Calculated properties

crystal, symmetry, system, functional, HSE06-D4 adsorption energy of OH [eV]
B-type Sm₂O₃, -, (201̄) slab, the study of adsorption in HSE06+D4 (starting from r2SCAN's structures), 1.49
Ge2 O7 Y2, "P4₁2₁2, #92", "(001) slab, slab: large", the study of adsorption in HSE06+D4 (starting from r2SCAN's structures), 1.38